Computed values

transition-state theory on r²SCAN+rVV10 (no better than guessing on published processes) predicts that the initial uptake of HfCl4 with no inhibitor on bare Cu(111) versus 4H-SiC(0001), with one OH on each top Si atom (precursor at 10 Pa) (remark: this method missed its lab check on sticking probabilities; first steps on ideal surfaces, not a film's selectivity; the limits are for a further step that takes 1 s or no time; this approach missed its lab check on selectivity) has a lower bound on log₁₀(r_Cu(111)/r_SiC) for hydroxylated SiC at 150 °C of -3.0, a lower bound on log₁₀(r_Cu(111)/r_SiC) for hydroxylated SiC at 250 °C of -5.5, a lower bound on log₁₀(r_Cu(111)/r_SiC) for hydroxylated SiC at 350 °C of -7.2, an upper bound of log10 of the Cu(111)-to-hydroxylated-SiC uptake-rate ratio at 150 °C of 0.0, an upper bound of log10 of the Cu(111)-to-hydroxylated-SiC uptake-rate ratio at 250 °C of 0.0 and an upper bound of log10 of the Cu(111)-to-hydroxylated-SiC uptake-rate ratio at 350 °C of 0.0.